PET-OMat-S (machine-learned potential) gives orthorhombic Ta2W3 [Fmmm] (+2% [100] uniaxial strain) a V/N of 17.0 Å³/atom.
LAK predicts that monoclinic TiCu3O4 [P2/m] (under 1.5 GPa) has a largest local magnetic moment (spin contribution) of 0.653 μB.
PBEsol gives HfMnZn [Ama2] (remark: doubtful) a V/N of 14.4 Å³/atom.
PBEsol predicts that rhombohedral Mg2Hg2TeSe3 [R3m] has a volumetric mass density of 5.812 g cm⁻³, a mean nearest-neighbour (NN) spacing of 2.620 Å, a unit cell dimension a of 4.368 Å, a cell parameter along the c axis of 42.23 Å and a mean distance d_avg of the 4 nearest atoms from the Hg site of 2.684 Å.
HSE06@PBE predicts that trigonal Cd2HgF6 [P-3m1] has a theoretical Eg of 3.91 eV.
rev-vdW-DF2 gives tetragonal CuSnO2 [P4mm] a bulk elastic modulus of 35 GPa.
PBEsol predicts that monoclinic ScYSi2O7 [C2] has a theoretical smallest valence-to-conduction band gap at the same k-point of 4.744 eV.
PBEsol gives hexagonal LaIr3GeSi [P63/mmc] a volumetric mass density of 13.31 g cm⁻³, a mean nearest-neighbour (NN) spacing of 2.602 Å, a unit cell dimension a of 5.599 Å and a cell parameter along the c axis of 7.502 Å.